Simulation summary

According to GGA-PBEsol, intermetallic CoNiCuAl3(110) (P4mm) (slab thickness = 6.1 Å) has an electronic density of states near the Fermi level (within about 0.2 eV) of 0.582 states/eV per atom and a spin polarization near the Fermi level of -14.90 %.
According to mBEEF, the nickel tin antimonide NiSnSb (Pmn2_1) has an electronic density of states near the Fermi level (within about 0.2 eV) of 0.311 states/eV per atom.
According to HSE06, Ga5N2P3(100) (Imm2) (slab thickness = 5.4 Å) has a calculated E_g^dir of 1.834 eV.
According to HSE06+D3, a nanosheet of mercury bromide HgBr2 (P-3m1) (2-layer-thick film) has an energy of cleavage of 0.15 J/m^2.
According to r²SCAN, tellurium substituting for sulfur (Te_S) (next to 3 Cd and 1 Mg) in magnesium cadmium sulfide MgCd4S5 (I-4) (dopant: Te, 20%) has a calculated largest energy gap near the Fermi level of 1.748 eV and a calculated energy separation between the highest filled and lowest empty states of 1.748 eV.
At the r²SCAN+D3(BJ) level, selenium substituting for silicon (Se_Si) in orthorhombic SiS2 (1 out of 12) shows a lattice parameter a of 5.285 Å, a unit-cell parameter b of 10.16 Å, a lattice parameter c of 5.578 Å, an average nearest-neighbor distance at the 4-coordinate dopant site of 2.371 Å and a change in cell volume per atom of 2.671 %.
According to HSE06, the (001) surface of CaIrInGa2Al (Pmma) (7.1 Å film) (remark: doubtful: it includes the strain energy of another functional's geometry) has a surface energy γ of 1.10 J/m^2.
At the GGA-PBEsol level, Mn substituting for Ni in Ni2AgSn4 (R-3m) (1 in 8) shows an electronic density of states near the Fermi level (within about 0.4 eV) of 0.408 states/eV per atom, a spin polarization near the Fermi level of -7.33 %, a cell spin magnetic moment of 2.379 μ_B and a largest local magnetic moment (spin contribution) of 2.505 μ_B.